DFT results

At the r2SCAN level, Ba2Y2O5 in C2/m (at 300 K) shows a lattice thermal conductivity (a) of 4.8 W/(m K), a lattice thermal conductivity (b) of 5.1 W/(m K) and a lattice thermal conductivity (c) of 3.6 W/(m K).
At the r2SCAN+rVV10 and PBEsol+U level, Co(SCN)2 in C2/m, monoclinic shows an electronic permittivity of 6.04, an ionic permittivity of 0.82, a refractive index of 2.46, a birefringence of 1.026, a reflectance below the gap of 0.178 and an electronic polarisability of 15.7 Å³ per formula unit.
According to r2SCAN, B8O in Cm, monoclinic has a powder d of 4.79 pm/V, a largest d with pump and harmonic polarised alike of 7.94 pm/V and a Miller ratio of 0.031 pm/V.
According to r2SCAN+U, Sr2MnAlO5 in Ima2, orthorhombic (at 600 K) has a lattice thermal conductivity of 1.8 W/(m K), an isotopically pure lattice thermal conductivity of 1.8 W/(m K), a lattice thermal conductivity in 100 nm grains of 1.7 W/(m K), a lattice thermal diffusivity of 0.63 mm²/s, an isochoric heat capacity of 2.94 MJ/(m³ K) and a heat capacity weighted anharmonic linewidth percent of frequency of 7.5.